First-principles data

According to PBEsol, Cd5S3Se2 [R3m] has a mean atomic volume of 26 Å³/atom. At the HSE06+D3(BJ) level, K₃BiO₃ [P2₁3, no. 198] ((111) biaxial strain, ε = -2.25%) shows a computed minimum direct band gap of 4.480 eV. According to PBEsol, Ca₂Pb₃Ge₃ [P4̄m2, no. 115] has a mass density of 7.897 g/cm^3, an average nearest-neighbour interatomic distance of 3.199 Å, an a-axis length of 4.581 Å, a c-axis lattice parameter of 9.215 Å and a ⟨dNN⟩ (Ge site, 12-fold coordination) of 3.232 Å. At the LDA level, a sheet of Mo2S3Se (-2.4% biaxial strain in its plane) shows a computed minimum direct band gap of 1.746 eV. According to PBEsol, Sr₂CuTl₂O₆ [Cmce, no. 64] has a mean atomic volume of 14 Å³/atom. At the PET-OMAD-S (machine-learned potential) level, CdS [P6₃mc, no. 186] (at the lattice parameters of CdSe) shows a bulk modulus of 32 GPa. In the lab, unstrained CdS (greenockite, P63mc) shows a bulk modulus of 62.7 GPa (single crystal, 298 K, adiabatic). At the PBEsol level, RbBe₂BO₃F₂ [R32, no. 155] shows a me* of 0.54 m_0. At the PBEsol level, NbSi₄C₅ [R3m, no. 160] shows a formation energy per atom of -0.1 eV atom⁻¹. At the MACE-MPA-0 (machine-learned potential) level, WHfO4 [P2/c] (remark: doubtful: it relaxed to a cell whose proportions differ from the given one's by over 8%) shows a mean atomic volume of 12 Å³/atom. At the PBE level, HT-clinoenstatite MgSiO₃ ((001) biaxial strain, ε = +1.5%) shows a computed minimum direct band gap of 4.715 eV. When unstrained MgSiO3 (enstatite, Pbca) is measured, the band gap is 8.8 eV (300 K, normal-incidence specular reflectance). According to revPBE, antifluorite Mg₂Sn [Fm3̄m, no. 225] (+3% [001]/[110] shear strain) has a mean density of states in a window of roughly ±0.2 eV centred on EF of 0.087 states/eV per atom. According to LDA, Co₅Pt₃SiGe₃ [P3m1, no. 156] (remark: doubtful: it includes the strain energy of another functional's geometry) has a formation energy per atom of -0.3 eV atom⁻¹.